DFT results

According to optB88-vdW, monoclinic ordered Mg$_{0.75}$Zn$_{0.25}$O (space group C2/m, monoclinic) (+1.5% equibiaxial strain in (001)) has an energy relative to the unstrained cell of 4.436 meV/atom and a mean in-plane stress, positive in tension of 4.652 GPa.